Y₆Al₂SiS₁₄ [P3, no. 143]
functional: r2SCAN
average electron effective mass: 1.60 m_0

Ca3(SO4)3·2H2O [C2]
functional: r2SCAN shifted to the HSE06 gap
refractive index n at 9° from [100] (λ = 589 nm): 1.61
refractive index nb at 589 nm: 1.61
RI at 589 nm (close to the ab-plane normal): 1.64